DFT results

Within HISS, a near-interface Si dangling bond with three C back-bonds at nitrided SiO₂ on polar-face 4H-SiC (0.7 Å into the 4H-SiC from interface 1, the Si face, (0001), of 4H-SiC against nitrided SiO2, total charge 0, reaction: Si• + NH3 → Si-NH2 + H) (remark: one path at one site in one model; the bonds that change differ from those named; not checked against measurements) is found to have a transition-state energy relative to the isolated neutral dangling bond and gas-phase NH₃ of 1.08 eV and a final-state energy on the reaction path, measured from the unreacted neutral dangling bond and isolated NH₃ of 0.59 eV.

Within RPBE, a Ga dangling bond (backed by three N) near the interface of SiO2 on the polar faces of Al0.25Ga0.75N (0.6 Å into the Al0.25Ga0.75N from interface 1, the metal face, (0001), of Al0.25Ga0.75N against SiO2, total charge 0, reaction: among the atoms of Ga• + NH3, a step that breaks N-H and forms Ga-H) (remark: one path at one site in one model; a more direct path may be much lower; not checked against measurements) is found to have a transition-state energy relative to the isolated neutral dangling bond and gas-phase NH₃ of 1.24 eV.